Simulation summary

| compound | symmetry | case | theory | remark | result |
|---|---|---|---|---|---|
| monoclinic-phase HfO2(-111) without adsorbates | - | one impact of a neutral 50 eV Kr atom, perpendicular impact on a slab at 0 K, lateral offsets of 0.80 Å from O lying 1.2 Å below the uppermost host atom and 1.59 Å from Hf lying 1.2 Å below it, depth negative above that atom | r2SCAN molecular dynamics | one trajectory, not a mean | net potential-energy increase ΔEp after 35.7 fs 19.48 eV; net potential-energy increase ΔEp after 42.8 fs 17.20 eV; net potential-energy increase ΔEp after 141.3 fs 30.52 eV; net potential-energy increase ΔEp after 263.6 fs 24.25 eV; net potential-energy increase ΔEp after 372.1 fs 19.26 eV; net potential-energy increase ΔEp after 492.1 fs 16.22 eV |
| an O vacancy near the interface of SiO2 on Si(001) | - | 3.1 Å into the amorphous SiO2 from interface 2, at a site bonded to 2 Si | HISS | one site in one model; its rebonding leaves an atom further out short of a bond; the defect moves or rebonds away from this site; the same calculation in HSE06 missed its lab check | effective correlation energy U (negative for negative-U behavior), charge state -1 -0.41 eV |
| amorphous In-Ga-Zn oxide (In:Ga:Zn = 3:1:1) | - | Zn atom (neighbours O at 1.96, 2.00, 2.18 and 2.29 Å; H at 1.57 Å; nearest metal Ga at 2.94 Å; 1.57 Å from the defect) at interstitial H (charge -1; as H on metal; nearest metals Zn at 1.6 Å, In at 2.0 Å, In at 2.7 Å, Ga at 3.1 Å and In at 3.4 Å) | DFT-r2SCAN | not checked against measurements; a learned potential made the glass; usually not the lowest form at this charge; without the cell's charged background, about 0.2 eV higher per unit of positive charge; with the core hole its sign may differ | initial-state zinc 1s core-electron binding energy minus its mean value in the film without defects 0.39 eV; Zn 1s binding energy shift without final-state effects, relative to the same atom in the absence of the defect 0.10 eV |
| WO3 (amorphous) | - | reaction W-O + HBr → W-Br + H-O of one molecule with one W-O bond, at one 1.69 Å bond picked as typical, with the attacked W bonded to 5 O, and the leaving O to 1 W, with the molecule beside it, before it reacts | r2SCAN+rVV10 | a learned potential made the glass; its cells are open ones, with large voids | W–O distance for the scissile bond (attacked to departing atom) 1.70 angstrom; W–Br distance (attacked atom to the molecule's Br) 4.72 angstrom; distance between the attacking molecule's bromine and the transferring hydrogen 1.43 angstrom; leaving O–transferred H separation 2.01 angstrom |
| Mg3CdTe4 | P-43m | Re on Mg's site, an ordered alloy, in the growth that favours it most, with chemical potentials relative to the elements of 0 eV for Re and -1.81 eV for Mg | r2SCAN+rVV10 with HSE06 band edges | the defect may not keep this charge in a larger cell; an unsure finite-size correction; not checked against measurements | defect formation energy at the valence band maximum (q = +4) 2.72 eV |
| α-cristobalite SiO2(101) with 4.9 single silanols per nm² | - | band of the C-C stretch of CH3 bonded to C (mixed with the antisymmetric N-C stretch of CH2 bonded to C and N; rock of CH3 bonded to C; one mode per cell) at the reacting site after the step O-SiMe3* + SiH2(NEt2)2 → O-SiH2(NEt2)* + SiMe3(NEt2) (earlier: SiMe3(NMe2) binds at O-H and loses NMe2 as HNMe2), 1.6 nm² cell | DFT-PBEsol | not checked against measurements; the product may have lower forms; rough, from few k-points | IR intensity per cell summed over both in-plane directions 19 km/mol |
| conversion of the ethyl ligand to ethylidene, Ru(C2H5)Cp(CO)2* → Ru(CH3CH)Cp(CO)2* + H*, on Ru(10-15) bearing 4.1 C2H5 per nm² | - | periodic surface cell of 1.69 square nanometres | r2SCAN+rVV10//rev-vdW-DF2 | the same calculation in rev-vdW-DF2 missed its lab check on clean surfaces' barriers | forward activation barrier from the adsorbed reactant 0.05 eV |
| HfZrO4 | Pc, monoclinic | antimony-on-hafnium substitution, total spin moment of 1 μB in the -2 charge state and 0 μB in the -3 charge state, with a metastable structure in the -2 charge state | HISS | one charge is never the lowest (negative U); the same atoms are lower as another defect; the host also self-traps holes; such values missed their lab check | vertical photoluminescence energy for hole capture at charge -3 4.07 eV; vertical optical ionization energy, hole to the valence band, initial charge state -2 6.46 eV |
| amorphous Ga-Zn oxide (Ga:Zn = 1:1) | - | Ga atom (bonded to 4 O; 2.77 Å from the defect) at interstitial H (charge -1; as a hydroxyl; nearest metals Ga at 2.4 Å, Ga at 2.6 Å, Zn at 2.7 Å, Ga at 2.8 Å and Ga at 2.8 Å) | DFT-r2SCAN | such values missed their lab check; a learned potential made the glass; metals trap two of the electrons | ⁷¹Ga C_Q -16.9 MHz; electric field gradient asymmetry parameter 0.66 |
| amorphous In-Ga-Zn oxide (In:Ga:Zn = 2:1:2) | - | In atom (with a share of the trapped electrons; neighbours O at 2.22, 2.26, 2.32 and 2.35 Å; nearest metal Zn at 2.97 Å; 1.72 Å from the defect) at an O vacancy (charge 0; the missing O was bonded to 3 In and 1 Zn; nearest metals In at 1.7 Å, Zn at 1.8 Å, In at 2.1 Å, In at 2.6 Å and Zn at 3.5 Å) | LAK ΔSCF on r2SCAN geometries | not checked against measurements; a learned potential made the glass | In 3d BE shift vs. mean In BE of the defect-free film -0.03 eV |
| CNH2(ads) → NH2(ads) + C(ads) on mixed-terminated (Co/Si) CoSi2(110) | - | - | r2SCAN+rVV10//rev-vdW-DF2 | not checked against measurements | energy of reaction with all species adsorbed separately -0.57 eV |
| Si(110) with one H on every top Si atom and 6.4 per nm² of further H added | - | recoil ejection of H from the surface, topmost H, bonded to 1 surface Si atom, initial velocity along the outward normal, 1.25 nm² supercell, T = 0 K | r2SCAN+rVV10 on r2SCAN geometries | the same calculation in r2SCAN missed its lab check on differences between elements' cohesive energies | energy required to fully detach neutral H without re-optimisation of any atomic positions 3.83 eV |
| oxygen vacancy in amorphous mixed In–Sn oxide, metal ratio In:Sn = 1:1 | - | - | HISS | a learned potential made the glass; leaves out levels buried in the valence band; some of its traps are shallow in r2SCAN, and may ionise in a larger cell | site-to-site standard deviation of the filled Kohn-Sham defect level, q = 0 0.36 eV |
| adsorbed S atom on the Pd(100) surface | - | 1.6 sulfur atoms per square nanometre, energetically most favourable site | rev-vdW-DF2 | - | height h of S above the top atoms of the bare surface 1.24 angstrom; nearest S–Pd separation 2.31 angstrom; net charge on sulfur (Bader partitioning) -0.16 e |
| the reaction Rh(CH2CHCHCH2)(Cp)* → Rh(CH2CHCHCH2)* + (Cp)* on Rh(111) precovered with 12.7 H per nm² | - | 1.57 nm² cell | rev-vdW-DF2 | this method missed its lab check on clean surfaces' barriers; the top lies below the separated reactants or products | transition-state energy referenced to the vapor-phase reactant -1.95 eV; ΔEa,app (covered − clean), with gas-phase reference states 0.88 eV |
| lone Pt adatom on 1.5% biaxially compressed Al(111) | - | - | DFT-PBEsol | not checked against measurements | Ea for hopping along the fast-diffusion direction 0.093 eV; barrier for replacement of a surface-layer atom by the adatom (exchange process) 0.493 eV |
| cleavage of Al(CH3)2ClI* into Al(CH3)2Cl* + I* on a D0₂₃ ZrAl3(110) slab terminated by Al | - | - | rev-vdW-DF2 | this method puts whole depositions too far uphill | energy of reaction with all species adsorbed separately -0.58 eV |
| elementary step CH2CHCH* → CH2CCH* + H* on RhAl(110) (Al/Rh termination, Al(CH3) precoverage 5.9 nm⁻²) | - | periodic surface cell of 1.01 square nanometres | harmonic transition-state theory on r2SCAN+rVV10//rev-vdW-DF2 | the same calculation in rev-vdW-DF2 missed its lab check on clean surfaces' barriers; the layer rearranges into a higher form than its reference, and a lower one may exist; an adsorbed state may be short-lived; the barrier may be far too high, as the path may not begin at the reactant's lowest pose; only an estimate, as no saddle converged | log10 of the forward rate constant in s⁻¹ at 200 °C 1.8; log10 of the forward rate constant in s⁻¹ at 300 °C 3.7; log10 of the forward rate constant in s⁻¹ at 400 °C 5.1 |
| bare (0001)-oriented titanium surface | - | surface Ti atom (bonded to 9 Ti, and to Co of the adsorbate; level with the adsorbate-free surface's top heavy atom) beside the adsorbed product of the step CoCp(CO)2 → Co(C5H5)(CO)* + CO*, adsorption density 0.84 nm⁻² | r2SCAN ΔSCF on r2SCAN+rVV10 geometries | its lab check passed, but had no case like this; the product may have lower forms | BE(Ti 2p3/2) relative to the Fermi edge with single-line experimental calibration 453.62 eV; Ti 2p3/2 BE shift from the substrate signal -0.11 eV; initial-state Ti 2p3/2 chemical shift referenced to the substrate signal -0.10 eV; Ti 2p3/2 final-state shift vs. the substrate line -0.01 eV |
| a regular Ga-O bond near the interface of amorphous SiO2 on β-Ga2O3(-201) | - | 0.0 Å into the β-Ga2O3 from interface 1, total charge 0, reaction: Ga-O + NH3 → Ga-NH2 + H-O | DFT-HSE06 | one path at one site in one model; an end point may not be fully relaxed; the climb out of an intermediate well exceeds this barrier; more than one step, with one saddle converged; not checked against measurements | reverse barrier 0.24 eV |
| interstitial carbon near the 4H-SiC(11-20)/SiO2 interface | - | 0.7 Å into the amorphous SiO2 from interface 2, bonded to 1 C + 1 O at charge +2, bonded to 1 C + 1 O + 1 Si at charge -2 | HISS | one site in one model; a metastable level in HSE06; the same calculation in HSE06 missed its lab check | thermodynamic transition level ε(+2/+1) relative to the 4H-SiC valence band maximum 2.03 eV; thermodynamic transition level ε(+1/0) relative to the 4H-SiC valence band maximum 0.52 eV |
| SiH(NMe2)3 adsorbed on bare bixbyite In2O3(111) | - | coverage 0.56 per nm², reacted: split into SiC6H18N3 (on In and O) and H (on O), 1 Si-H bond opened | RPBE-D3//r2SCAN+rVV10 | not checked against measurements; electrons probably enter the slab's conduction band, so it's sensitive to the cell and method; other products may be lower | E_ads for reactive adsorption from the gas phase (negative if exothermic) -3.62 eV |
| cubic VC | Fm-3m, cubic | boron interstitial defect, B2H6/H2 atmosphere at 1 bar per gas, in the absence of compound formation | PBEsol on rescaled r2SCAN geometries | not checked against measurements; run without spin, though r2SCAN would give the crystal moments | log10 of the equilibrium concentration of dissolved B in atoms per host atom at 100 °C -14.8; log10 of the equilibrium concentration of dissolved B in atoms per host atom at 400 °C -6.0 |
| rhombohedral LaAlO3 | - | defect pair of an oxygen vacancy and a magnesium-on-aluminum substitution, ground-state configuration in each charge state | DFT-HSE06 | rough, as the host's stress is far from linear; not checked against measurements | relaxation volume ΔV_rel of the 0 charge state 4.7 Å3 |